r2SCAN+rVV10 predicts that C10H18CaO5 (space group No. 2) has a theoretical band gap of 5.66 eV.
HSE06 hybrid DFT predicts that CuAuIn2Se4 (space group I-42m) has a theoretical band gap of 0.23 eV.
HSE06 hybrid DFT gives FeIBr5 (space group No. 15) a theoretical band gap of 0.00 eV.
r2SCAN meta-GGA predicts that Sc6Mg2CS (space group No. 225) has a theoretical band gap of 0.00 eV.